Computed values

B3LYP-D4/C-PCM with no outer waters predicts that [VOCl<sub>2</sub>(OH)(H<sub>2</sub>O)<sub>2</sub>] in aqueous solution (distorted octahedral, singlet) has a V–Cl bond length of 2.312 Å, a V–oxo bond length of 1.565 Å, a length of the V–O(H) bond of 1.767 Å, a r<sub>min</sub>(V–O<sub>water</sub>) of 2.154 Å and a longest V–O(H2O) bond of 2.357 Å.